Simulation summary

Calculations on the NdOCl(001)/MgTa2O6(100) interface with r²SCAN+rVV10 yield an ideal work of separation of 0.779 J m⁻², a minimum distance across the interface d_min of 2.31 angstrom and an interfacial dipole shift of -0.474 eV.
Calculations on the Ca2ZnN2(001)/Sb2AsS2(20-1) interface with r²SCAN+rVV10 yield an ideal work of separation of 0.722 J m⁻², a minimum distance across the interface d_min of 2.07 angstrom and an interfacial dipole shift of -1.89 eV.
With r²SCAN+rVV10 with HSE06 band edges, we obtain for the Cu2ZnSnS4(001)/La3TaO7(100) interface a barrier height for holes going from Cu2ZnSnS4 to La3TaO7 of 1.89 eV and a barrier height for electrons going from La3TaO7 to Cu2ZnSnS4 of -1.71 eV.
With r²SCAN+rVV10, we obtain for P63/mmc WB2(0001) on P63/mmc YSF(0001) a minimum distance across the interface d_min of 2.04 angstrom and an interfacial dipole shift of 0.230 eV.
With r²SCAN+rVV10, we obtain for P63/mmc MnSb(10-10) on I-42d ZnSiAs2(101) a minimum distance across the interface d_min of 2.50 angstrom and an interfacial dipole shift of 0.276 eV.
With r²SCAN+rVV10, we obtain for the Sn(110)/ZrN(100) interface an ideal work of separation of 1.40 J m⁻², a minimum distance across the interface d_min of 2.73 angstrom and a ΔΦ (Sn relative to ZrN) of 2.37 eV.
Calculations on the FeBO3(0001)/HfS2(0001) interface with r²SCAN+rVV10 with HSE06 band edges yield a barrier height for holes going from FeBO3 to HfS2 of -2.09 eV and a barrier height for electrons going from HfS2 to FeBO3 of -0.207 eV.
Calculations on the PbS(100)/GaP(110) interface with r²SCAN+rVV10 with HSE06 band edges yield a barrier height for holes going from PbS to GaP of 0.677 eV and a barrier height for electrons going from GaP to PbS of -1.09 eV.